a near-interface Si vacancy bearing 3 H atoms in the Si$_{3}$N$_{4}$/Si(001) stack (1.2 angstroms inside the silicon from interface 1) was studied in DFT (r2SCAN) (remark: one site in one model; includes a wider rearrangement of the stack; its rebonding leaves an atom further out short of a bond; a nearby site is lower; a lower state of another sort isn't counted; its depth differs with its charge; not checked against measurements), where its E$_{bind}$ (positive = bound) referenced to 3 H atoms in vacuum, E$_{F}$ = E$_{V}$ of Si equals 8.32 eV. Within HISS, a near-interface Si vacancy bearing 3 H atoms in the Si$_{4}$O$_{5}$N$_{2}$/Si(001) stack (1.0 angstroms inside the silicon from interface 1) (remark: one site in one model; a nearby site is lower; a lower state of another sort isn't counted; not checked against measurements) is found to have a passivation energy gain relative to 3 free H atoms (positive = bound), for charge -1 both with and without the added atoms of 9.27 eV.